Q: What does r²SCAN+rVV10 with HSE06 band edges give for a film of SrMg<sub>2</sub>Bi<sub>2</sub> (10-11) on lead telluride (100)?
A: The valence offset (film less substrate) is 1.07 eV and the conduction offset (film less substrate) is 1.25 eV.

Task: estimate the r²SCAN+rVV10 with HSE06 band edges result for a film of potassium lanthanum sulfide (10-14) on indium phosphide (110).
Answer: valence offset (film less substrate) -1.30 eV and conduction offset (film less substrate) 0.768 eV

Task: estimate the r²SCAN+rVV10 with HSE06 band edges result for F-43m GaSb(100) on F-43m YNiSb(100), fit 3.
Answer: valence offset (film less substrate) 0.206 eV and conduction offset (film less substrate) 0.419 eV

Q: What does r²SCAN+rVV10 with HSE06 band edges give for a film of Gd<sub>3</sub>NbO<sub>7</sub> (010) on magnesium titanate (01-12) (remark: 4f levels left out)?
A: The valence offset (film less substrate) is 1.40 eV and the conduction offset (film less substrate) is 0.388 eV.

Q: What does r²SCAN+rVV10 with HSE06 band edges give for R-3 CrI3(0001) on I41/amd ZrSiO4(100)?
A: The valence offset (film less substrate) is 3.08 eV and the conduction offset (film less substrate) is -1.93 eV.

Task: estimate the r²SCAN+rVV10 with HSE06 band edges result for a film of potassium tetrachloroplatinate (100) on potassium tetrachloropalladate(II) (100), fit 2.
Answer: valence offset (film less substrate) 0.841 eV and conduction offset (film less substrate) 0.863 eV

Task: estimate the r²SCAN+rVV10 with HSE06 band edges result for a film of strontium peroxide (001) on cubic carbon (100), fit 2.
Answer: valence offset (film less substrate) 1.12 eV and conduction offset (film less substrate) 0.519 eV

Q: What does r²SCAN+rVV10 with HSE06 band edges give for a film of tin tungstate (010) on tungsten diselenide (0001)?
A: The valence offset (film less substrate) is -0.364 eV and the conduction offset (film less substrate) is -0.00185 eV.

Q: What does r²SCAN+rVV10 with HSE06 band edges give for a film of barium carbonate (100) on indium monoselenide (0001) [P6<sub>3</sub>/mmc]?
A: The valence offset (film less substrate) is -1.04 eV and the conduction offset (film less substrate) is 4.10 eV.

Task: estimate the r²SCAN+rVV10 with HSE06 band edges result for a film of calcium dialuminate (110) on tin monoxide (001).
Answer: valence offset (film less substrate) -3.39 eV and conduction offset (film less substrate) 2.25 eV

Q: What does r²SCAN+rVV10 with HSE06 band edges give for a film of ruthenium disulfide (100) on SiGe (110)?
A: The valence offset (film less substrate) is -1.39 eV and the conduction offset (film less substrate) is -0.647 eV.

Task: estimate the r²SCAN+rVV10 with HSE06 band edges result for a film of potassium zinc fluoride (100) on gallium arsenide (100), fit 2.
Answer: valence offset (film less substrate) -3.33 eV and conduction offset (film less substrate) 1.74 eV

Q: What does r²SCAN+rVV10 with HSE06 band edges give for a film of RbErO<sub>2</sub> (10-11) on cadmium germanium arsenide (110) (remark: 4f levels left out)?
A: The valence offset (film less substrate) is -3.01 eV and the conduction offset (film less substrate) is 1.63 eV.

Task: estimate the r²SCAN+rVV10 with HSE06 band edges result for a film of copper gallium telluride (110) on tin(IV) fluoride (001).
Answer: valence offset (film less substrate) 5.21 eV and conduction offset (film less substrate) 0.871 eV

Q: What does r²SCAN+rVV10 with HSE06 band edges give for a film of Rb<sub>2</sub>PtS<sub>2</sub> (011) on zinc oxide (10-10)?
A: The valence offset (film less substrate) is 1.62 eV and the conduction offset (film less substrate) is 1.51 eV.

Task: estimate the r²SCAN+rVV10 with HSE06 band edges result for a film of tetragonal germanium dioxide (100) on ruthenium diselenide (100), fit 2.
Answer: valence offset (film less substrate) -2.59 eV and conduction offset (film less substrate) -0.0683 eV